First-principles data

Within r2SCAN meta-GGA, a rhenium-on-yttrium substitution in rhombohedral yttrium oxyfluoride (remark: the spin is unsure) is found to have a number of singly occupied orbitals in the +4 charge state of 0.0, a number of singly occupied orbitals in the +3 charge state of 1, a number of singly occupied orbitals in the +2 charge state of 2, a number of singly occupied orbitals in the -1 charge state of 3, a number of singly occupied orbitals in the -2 charge state of 2 and a number of singly occupied orbitals in the -3 charge state of 1. Cd on Nb's site in B-Nb2O5 in C2/c was studied in r2SCAN meta-GGA, where its number of singly occupied orbitals in the +3 charge state equals 0.0, its number of singly occupied orbitals in the +2 charge state equals 1, its number of singly occupied orbitals in the +1 charge state equals 0.0, its number of singly occupied orbitals in the -3 charge state equals 0.0 and its Cd local moment for q = +2 (PAW sphere) equals 0.01 μB. Ag on Bi's site in rhombohedral Bi2Te3 in R-3m was studied in r2SCAN+rVV10 (remark: the spin is unsure), where its number of singly occupied orbitals in the -1 charge state equals 1, its number of singly occupied orbitals in the -2 charge state equals 0.0 and its Ag local moment for q = -1 (PAW sphere) equals 0.11 μB. A cadmium-on-magnesium substitution in magnesium aluminate spinel in Fd3̄m, No. 227 was studied in r2SCAN meta-GGA, where its number of singly occupied orbitals in the +1 charge state equals 1 and its number of singly occupied orbitals in the 0 charge state equals 0.0.